Calculated properties

According to HSE06, ordered Sc0.5Al0.25Ga0.25N (Pm) (2 + 2 superlattice) (remark: doubtful: it includes the strain energy of another functional's geometry) has a heat of formation of -1.40 eV/atom.
At the r2SCAN level, Au2Ta3W3 (R32) (1 + 1 superlattice) shows a heat of formation of 0.15 eV/atom.
At the PBEsol level, Fe3Mo (Cmcm) shows a heat of formation of 0.07 eV/atom.
At the r2SCAN level, Cu3Ni3Ti4 (Cmme) (2 + 2 superlattice) (remark: doubtful: it includes the strain energy of another functional's geometry) shows a heat of formation of -0.25 eV/atom.
At the r2SCAN+SOC level, CuIrTi2Zr2 (P4/mmm) (1 + 1 superlattice) shows a heat of formation of -0.42 eV/atom.
According to HSE06, ordered Zn0.5Cd0.5TiO3 (R3) (1 + 1 superlattice) has a heat of formation of -2.45 eV/atom.
At the PBEsol level, Ag6HgInMg4 (P2/m) (1 + 1 superlattice) shows a heat of formation of -0.20 eV/atom.
According to r2SCAN, As2CoMo (P63/mmc) has a heat of formation of -0.28 eV/atom.
According to LDA, AuCuIn2Pt4 (P4/mmm) (1 + 1 superlattice) (remark: doubtful: it includes the strain energy of another functional's geometry) has a heat of formation of -0.33 eV/atom.
At the r2SCAN level, Co2GeLaSiZr (P2/m) (1 + 1 superlattice) shows a heat of formation of -0.65 eV/atom.
At the r2SCAN level, B2PSb (Pmc21) shows a heat of formation of 0.02 eV/atom.
According to vdW-DF-cx, InNb2PdV2 (Cmm2) (2 + 2 superlattice) (remark: doubtful: it includes the strain energy of another functional's geometry) has a heat of formation of -0.12 eV/atom.
At the PBEsol level, ordered LiLuPdSi0.5Ge0.5 (R3m) (2 + 2 superlattice) shows a heat of formation of -0.74 eV/atom.
At the WC level, Mo3NbTi2 (C2/m) (remark: doubtful: it includes the strain energy of another functional's geometry) shows a heat of formation of -0.09 eV/atom.
According to r2SCAN, CrWMn2O8 (C2/m) (2 + 2 superlattice) has a heat of formation of -2.10 eV/atom.
At the HSE06 level, GeLiLuPd (F-43m) shows a heat of formation of -0.84 eV/atom.
According to r2SCAN, NiPdPt2Si2 (P3m1) has a heat of formation of -0.60 eV/atom.
According to HSE06, ordered Ta0.5Nb0.5Al3 (P4/mmm) (1 + 1 superlattice) has a heat of formation of -0.46 eV/atom.
At the PET-MAD-S 1.6 (machine-learned potential) level, NiAs-type IrSn shows a heat of formation of -0.24 eV/atom.
At the PBEsol level, MnNi3Pd2Pt2 (P4/nmm) (2 + 2 superlattice) shows a heat of formation of -0.11 eV/atom.
At the SCAN level, SSb3Te (P2/m) (1 + 1 superlattice) (remark: doubtful: it includes the strain energy of another functional's geometry) shows a heat of formation of -0.04 eV/atom.
According to SevenNet-0 (machine-learned potential), In2Ni (I4/mcm) has a heat of formation of -0.16 eV/atom.
According to r2SCAN, CoIr3NiPt (Pm) (1 + 1 superlattice) (remark: doubtful: it includes the strain energy of another functional's geometry) has a heat of formation of 0.08 eV/atom.
At the TM level, ordered HfTa0.5Nb0.5Cr4 (P-4m2) (2 + 2 superlattice) (remark: doubtful: it includes the strain energy of another functional's geometry) shows a heat of formation of -0.07 eV/atom.